Simulation summary

Within Stillinger-Weber (force field), Cd5S2Se3 (R3m) (+1% biaxial strain in the (0001) plane, other dimensions held) (remark: without LO-TO splitting) is found to have a highest zone-center phonon of 360 cm-1.

Ti2Ir2BiSb (titanium iridium bismuth antimonide) (P-4m2) was studied in B3PW91, where its calculated band gap equals 2.02 eV.

Within r2SCAN, Na3LiCl2I2 (C2) is found to have a volume of 33.2 Å³/atom.

Within AM05, ZrMn3CoCu intermetallic (R3m) is found to have a density of states within about 0.4 eV of the Fermi level of 1.282 states/eV per atom, a spin polarisation near the Fermi level of 3.05 % and a largest spin moment on one atom of 0.455 μB.

AlB4N3P2 (R3m) (-2% biaxial strain in the (0001) plane) was studied in GFN1-xTB (tight binding), where its volume equals 9.2 Å³/atom.

Within r2SCAN, CsRbSn2Br6 (R32) is found to have a hole mass (harmonic mean over directions) of 0.108 m_e and a highest zone-centre vibration of the computed cell of 152.2 cm⁻¹.

Within r2SCAN, Mg4Pt3AuAlGa (P1) is found to have a density of states within about 0.4 eV of the Fermi level of 0.297 states/eV per atom, a highest zone-centre vibration of the computed cell of 409.1 cm⁻¹ and an energy of mixing from Mg4Pt3AuGa2 and Mg4Pt3AuAl2 in the C2 structure of -0.749 meV/atom.

HfZr2TiO8 (hafnium zirconium titanium oxide) (P-42m) was studied in r2SCAN, where its lattice constant a equals 5.070 Å, its lattice constant c equals 5.062 Å, its density equals 6.849 g/cm³ and its mean distance to the nearest neighbour equals 1.995 Å.